DFT results

## MgGa2Te4 (space group R-3m), sheet, 2 layers
rVV10 results
energy of cleavage: 0.33 J/m²

## monoclinic ScSbS3 (space group P21/m), free-standing 2D crystal, layer count 1
rev-vdW-DF2 results
energy of cleavage: 0.28 J/m²

## trigonal CrSeBr (space group P3m1), free-standing 2D crystal, 3 ML
DFT-LDA results
energy of cleavage: 0.18 J/m²

## monoclinic ZrPtSSe3 (space group Pm), free-standing 2D crystal, layer count 1
rVV10 results
energy of cleavage: 0.45 J/m²

## Hf2Ti2SnS10 (space group C2/m), sheet, 2 layers
r²SCAN+D3(BJ) results
energy of cleavage: 0.37 J/m²

## trigonal Ca2CdI6 (space group P-31m), free-standing 2D crystal, layer count 1
rVV10 results
energy of cleavage: 0.24 J/m²

## monoclinic In2Ga2S3Se (space group Cm), free-standing 2D crystal, 2 ML
rev-vdW-DF2 results
energy of cleavage: 0.26 J/m²

## SnGeSTe (space group Pm), sheet, 2 layers
r²SCAN+rVV10 results
energy of cleavage: 0.59 J/m²

## monoclinic Ti2Pt3Se10 (space group C2/m), free-standing 2D crystal, layer count 1
r²SCAN+D3(BJ) results
energy of cleavage: 0.42 J/m²

## rhombohedral LuHCl (space group R-3m), free-standing 2D crystal, 2 ML
r²SCAN+rVV10+SOC results
energy of cleavage: 0.25 J/m²

## trigonal Mg2SeI2 (space group P-3m1), free-standing 2D crystal, 2 ML
SevenNet-l3i5+D3(BJ) (machine-learned potential) results
energy of cleavage: 0.24 J/m²

## N2SI2 (space group P21/c), sheet, 1 layer
rev-vdW-DF2 results
energy of cleavage: 0.19 J/m²

## orthorhombic VSe5 (space group Cmcm), free-standing 2D crystal, layer count 1
rVV10 results
energy of cleavage: 0.34 J/m²

## monoclinic HfNb2Se6 (space group C2/m), free-standing 2D crystal, 2 ML
rVV10 results
energy of cleavage: 0.49 J/m²

## NbS2H (space group R3m), sheet, 3 layers
DFT-LDA results
energy of cleavage: 0.30 J/m²

## Mo2S3Se (space group Pmc21), sheet, 2 layers
rVV10 results
energy of cleavage: 0.49 J/m²

## monoclinic Pt2Se3Te (space group P2/m), free-standing 2D crystal, layer count 1
r²SCAN+rVV10 results
energy of cleavage: 0.43 J/m²

## monoclinic Hf2S3Se (space group Pm), free-standing 2D crystal, 2 ML
PET-OMAD-S+D3(BJ) (machine-learned potential) results
energy of cleavage: 0.70 J/m²

## HfZrV2Se8 (space group C2/m), sheet, 2 layers
rVV10 results
energy of cleavage: 0.45 J/m²

## orthorhombic AgC4N3 (space group Ima2), free-standing 2D crystal, 2 ML
r²SCAN+D4 results
energy of cleavage: 0.29 J/m²

## trigonal Al2Se3 (space group P3m1), free-standing 2D crystal, layer count 1
rVV10 results
energy of cleavage: 0.40 J/m²

## trigonal BSe (space group P-3m1), free-standing 2D crystal, layer count 1
rVV10 results
energy of cleavage: 0.34 J/m²

## LuSbI6 (space group C2), sheet, 1 layer
r²SCAN+D4 results
energy of cleavage: 0.14 J/m²

## monoclinic ZrTeS4 (space group C2/m), free-standing 2D crystal, 2 ML
PET-MAD-S 1.6+D3(BJ) (machine-learned potential) results
energy of cleavage: 0.34 J/m²